Simulation summary

Na2PtO2(001) [Immm]/zinc sulfide (110) [F-43m] by r2SCAN+rVV10 -> separation work 0.336 J/m2, shortest film–substrate distance 3.04 Å, interface dipole potential -0.734 eV